Formula, Space group, System, Functional, Mean radial displacement of the defect's first coordination shell (positive outward) [Å], Maximum host-atom displacement [Å]
intermetallic RuCuAl4, "I422, #97", "neutral vacant Cu site (Va_Cu), calculated in a cell of 24 atoms", r²SCAN, -0.025, 0.075
intermetallic CoCuSn2, "P-3m1, #164", "neutral Cu antisite on the Co site (Cu_Co), calculated in a cell of 36 atoms", GGA-PBEsol, 0.057, 0.086
chalcopyrite zinc silicon arsenide, "I-42d, #122", "neutral As antisite on the Zn site (As_Zn), calculated in a cell of 32 atoms", GGA-PBEsol, 0.145, 0.148
Nb4C2PS, "P-6m2, #187", "neutral vacant S site (Va_S), (0001)-oriented, in-plane biaxial strain of +2.4%, supercell size 32 atoms", GGA-PBE, 0.016, 0.060
Hf2ZrTiO8 (hafnium zirconium titanium oxide), "P-42m, #111", "neutral vacant Hf site (Va_Hf), calculated in a cell of 24 atoms", GGA-PBEsol, 0.237, 0.285
CaGa2, P63/mmc, "neutral Ga vacancy, 24-atom cell", GGA-PBE, -0.045, 0.369
P-Ti3AlC, -, "neutral vacant C site (Va_C), calculated in a cell of 35 atoms", GGA-PBEsol, -0.055, 0.056
BaPbSSe, "R3m, #160", "neutral vacant Pb site (Va_Pb), calculated in a cell of 28 atoms", GGA-PBE, 0.225, 0.277
In2Ga3P2As3, Cm, "neutral Ga vacancy (next to 2 As and 2 P), 30-atom cell", GGA-PBEsol, -0.261, 0.284
LiH2OBr, "Cmcm, #63", "neutral vacant Li site (Va_Li) (2-fold site), calculated in a cell of 40 atoms", GGA-PBEsol, 0.225, 0.228
ordered Bi2S1.5Te1.5, "Cm, #8", "neutral Bi antisite on the S site (Bi_S) (site 3 of 3), calculated in a cell of 30 atoms", PBE+D3(BJ), 0.093, 0.157
ordered CdS0.75Se0.25, "P3m1, #156", "neutral vacant Se site (Va_Se), calculated in a cell of 32 atoms", r²SCAN, -0.237, 0.598